| compound | symmetry | case | theory | change in volume [%] |
|---|---|---|---|---|
| CoNiCuAl2 | P3m1, trigonal | under an applied pressure of 3 GPa | r2SCAN | -1.892 |